GAM predicts that trigonal Ga5InN6 (gallium indium nitride) (P3m1, No. 156) has a calculated bandgap energy of 0.91 eV.
PBEsol+DMFT predicts that rhombohedral BiRhF6 (bismuth rhodium fluoride) (R-3, No. 148) has a largest screened d-shell local moment in the paramagnetic phase of 0.000 μ_B and a maximum equal-time d-shell moment of 0.794 μ_B.
r2SCAN+rVV10 gives rhombohedral magnesium indium selenide (R-3m, No. 166) (remark: doubtful: it includes the strain energy of another functional's geometry) a ΔHf of -0.91 eV atom⁻¹.
HSE06+D3(BJ) predicts that ZrSn2S3Se3 (P3m1) (+1.5% uniaxial strain along [11-20]) has a frequency of the lowest Γ-point optical mode (negative values denote imaginary frequencies) of 25.94 1/cm.